First-principles data

Calculations on ion-pair production in the gas phase (e + HfHCl₃ → HfCl₃⁺ + H⁻ + e) with PBE0-D3(BJ)//ωB97X-D3(BJ) (remark: not checked against measurements) yield a thermochemical threshold energy at 0 K of 10.30 eV.

With LAK ΔSCF on r2SCAN geometries, we obtain for a Zn atom (with a share of the trapped electrons; neighbours O at 1.94, 1.99 and 1.99 Å; nearest metal Ga at 2.55 Å; 1.75 Å from the defect) at an O vacancy (charge 0; the missing O was bonded to 1 In, 1 Ga and 2 Zn; nearest metals Ga at 1.6 Å, Zn at 1.8 Å, In at 2.2 Å, Zn at 2.6 Å and Ga at 3.5 Å) in a-InGaZnO₄ at a low density of 5.53 g/cm³ (remark: not checked against measurements; a learned potential made the glass) a core-level Zn 2p binding-energy shift (relative to its element's mean in the defect-free film) of -0.18 eV.

Calculations on the reaction HfCp(NMe2)3 → C11H22HfN3* + H* (by C-H scission; HfCp(NMe2)3 = (cyclopentadienyl)tris(dimethylamido)hafnium) at a full inhibitor layer of benzenethiol (bound by PhSH → C6H5S* + ½ H2; 5.4 per nm²) on bare Cu(111) surface (1.48 nm² slab cell, gas phase at 10 Pa) with transition-state theory on rev-vdW-DF2//r2SCAN+rVV10 (remark: not checked against measurements; a surface atom is drawn up, over an unknown barrier; from a constrained structure, not a true saddle; its electronic state is in doubt; the final products' energy is unknown; with estimated vibrations) yield a log10 of the net rate per site in s⁻¹, ignoring competing reactions (150 °C) of -36.9, a log10 of the net rate per site in s⁻¹, ignoring competing reactions (250 °C) of -30.4 and a log10 of the net rate per site in s⁻¹, ignoring competing reactions (350 °C) of -25.9.

With optB88-vdW//rev-vdW-DF2, we obtain for the reaction CH3OH* → CH2OH* + H* on Rh(111) precovered with 3.0 CH2CHCH2 per nm² (1.01 nm² cell) (remark: the same calculation in rev-vdW-DF2 missed its lab check on clean surfaces' barriers; any barrier to entering the layer is left out) an energy of the transition state relative to the gas-phase reactant of 0.27 eV.